{"compound": "a-GaZnO (Ga:Zn = 5:1)", "system": "Ga atom (bonded to 5 O at 1.83 to 2.05 Å) (the lower in coupling of 2 such), undefected host, quenched structure no. 8", "method": "r2SCAN", "remark": "such values missed their lab check; a learned potential made the glass", "C_Q (e²qQ/h) of ⁷¹Ga [MHz]": -19.8, "asymmetry parameter of the nuclear quadrupole interaction": 0.20}
{"compound": "AlN(0001), with three F for every four top Al atoms, after replacing 6.0 N per nm² by 3 F each", "system": "removal of one surface atom as AlF3(g), 1.00 nm² cell", "method": "HSE06//r2SCAN+rVV10", "remark": "not checked against measurements; a rebuilt layer, which a real surface needn't reach; an upper bound; the polar slab has an unscreened field", "minimum removal energy over the sites sampled, any ligands coming from the surface [eV]": 2.43}
{"compound": "Ge(001)-(2×1):H", "system": "reaction BH3(g) + H* → BH2* + H2(g) (exchange with a surface group; the two bonds swap partners) at a surface Sn atom next to Ge, surface cell area 2.56 nm²", "method": "RPBE//r2SCAN+rVV10", "remark": "not checked against measurements", "reactant adsorption energy (negative if bound) [eV]": -0.76, "reaction energy from separated reactants to separated products [eV]": 0.03, "reaction energy ΔE, separated reactants → adsorbed products (before desorption) [eV]": 0.03, "E_des of the gaseous product [eV]": 0.00}
{"compound": "near-interface O vacancy in HfO₂/Ge(001)", "system": "0.4 Å into the amorphous HfO2 from interface 1, the upper (001) face of Ge against HfO2, total charge 0, reaction: the O vacancy + H2 → 2 H on its cations", "method": "RPBE + transition-state theory with a kT/h prefactor", "remark": "one path at one site in one model; the bonds that change differ from those named; not checked against measurements", "log10 of the ZPE-corrected forward rate constant in s⁻¹ at 125 °C": 0.2, "log10 of the ZPE-corrected forward rate constant in s⁻¹ at 400 °C": 5.6, "common logarithm of the zero-point-corrected back-reaction rate in s⁻¹ at 125 °C": -6.5, "common logarithm of the zero-point-corrected back-reaction rate in s⁻¹ at 400 °C": 1.7}
{"compound": "gas-phase protolysis Ru(Me-amd)2(CO)2 + (CH3)3CNH2 → Ru((CH3)3CNH)(Me-amd)(CO)2 + HMe-amd", "system": "HMe-amd: N,N'-dimethylacetamidine, Me-amd: N,N'-dimethylacetamidinate", "method": "transition-state theory with Eckart tunneling on ωB97M-V//ωB97X-D3(BJ) (ωB97X-V for some structures)", "remark": "this method missed its lab check on rates; in ωB97M-V at 300 °C it's limited by the products' separation, so only an upper bound; overstated, as the saddle lies below the reactants; a second search found a slower path, over a saddle", "decadic logarithm of the reaction rate constant in cm³ per molecule per second at 100 °C in the high-pressure limit": -24.4, "decadic logarithm of the reaction rate constant in cm³ per molecule per second at 200 °C in the high-pressure limit": -21.0, "decadic logarithm of the reaction rate constant in cm³ per molecule per second at 300 °C in the high-pressure limit": -18.7, "decadic logarithm of the reaction rate constant in cm³ per molecule per second at 400 °C in the high-pressure limit": -17.1}
{"compound": "Si-N bond scission by aqueous HF in Si(NH₂)₃-NH₂ (a model cluster for Si3N4)", "system": "with 2 extra explicit water molecules and 1 M etchant, via an associative route", "method": "DLPNO-CCSD(T)/CBS//B3LYP-D4 plus ωB97M-V/SMD solvation", "remark": "this method missed its lab check; the change with temperature is unreliable; ωB97M-V's Si-N barriers are far below those from measured etch rates", "decadic logarithm of the Eyring–Polanyi rate per bond in s⁻¹ at 80 °C with etchant at 1 mol dm⁻³": 10.2}
{"compound": "beta-gallium oxide", "system": "beryllium–germanium complex (Be_Ga–Ge_Ga), charge state +1, total spin 1/2, Ga sites with CN = 4 (avg. Ga–O 1.84 Å) and CN = 4 (avg. 1.84 Å), point group ≈ C1", "method": "r2SCAN on HSE06 geometries", "total spin population on the Be atoms [electrons]": -0.01, "total spin population on the Ga atoms [electrons]": -0.02, "total spin population on the Ge atoms [electrons]": 0.00, "total spin population on the O atoms [electrons]": 1.03}
{"compound": "regular N atom (as a self-trapping site) near the interface of SiO2 on Si3N4", "system": "6.2 Å into the amorphous Si3N4 from interface 2, at a site bonded to 3 Si, Fermi level at the VBM of amorphous Si3N4", "method": "HSE06", "remark": "one site in one model; not checked against measurements", "energy to form charge state 0 from the neutral as-built site [eV]": 0.00}
{"compound": "dissociation of adsorbed Al(CH₃)₃F into adsorbed Al(CH₃)₂F and CH₃ on the Al-terminated (110) surface of D0₂₃ ZrAl₃", "method": "harmonic transition-state theory on r2SCAN+rVV10//rev-vdW-DF2", "remark": "the same calculation in rev-vdW-DF2 missed its lab check on barriers; no saddle was found on the path", "log10 of the forward rate constant in s⁻¹ at 200 °C": 9.9, "log10 of the forward rate constant in s⁻¹ at 300 °C": 10.5, "log10 of the forward rate constant in s⁻¹ at 400 °C": 11.0, "log10 of the reverse rate constant in s⁻¹ at 300 °C, per site at unit coverages": 6.1}
{"compound": "gas-phase protonolysis of CpRh(butadiene) by PH₃, giving Rh(CH₂CHCHCH₂)(PH₂) and CpH", "method": "ωB97X-D3(BJ)", "distance between the Rh and C atoms of the reacting bond in the first reactant [Å]": 2.20, "Mayer bond order of the first reactant's reacting rhodium–carbon bond": 1.89, "Hirshfeld charge q_Rh in reactant 1 [e]": 0.34, "reacting H-P bond distance in reactant 2 [Å]": 1.42, "Mayer bond order of the reacting H-P bond in the second reactant": 0.98}
{"compound": "α-cristobalite SiO2(101) with 4.9 single silanols per nm²", "system": "band of the Si-O stretch of OH bonded to Si (mixed with the bend of OH bonded to Si; motion of the slab's own bonds; the lower in wavenumber of 2 such; one mode per cell) at the reacting site after the step O-MoCl4* + N2H4 → O-MoCl3(NHNH2)* + HCl (earlier: MoCl5 binds at O-H and loses Cl as HCl), 1.6 nm² cell", "method": "r2SCAN+rVV10", "remark": "not checked against measurements; the product may have lower forms", "IIR per cell (E ⊥ surface) [km/mol]": 40}
{"compound": "H interstitial near the amorphous HfO₂/monolayer WS₂ interface", "system": "depth 0.4 Å in 1L-WS₂ (from interface 2), 1 O neighbours at q = +1, 1 Hf neighbours at q = -1", "method": "HISS", "remark": "one site in one model; the same calculation in HSE06 missed its lab check", "Hubbard U of the defect level, U_eff, with q = 0 as the middle charge state [eV]": -3.16}